DFT results

Task: estimate the r²SCAN result for a Zn atom (bonded to 4 O at 1.92 to 2.02 Å) in amorphous InGaZnO4 (defect-free, quenched sample 7) (remark: such values missed their lab check; a learned potential made the glass; the sign means little, as η is near 1).
Answer: ⁶⁷Zn NMR quadrupolar coupling parameter C_Q -25.7 MHz and electric-field-gradient (EFG) asymmetry η 0.96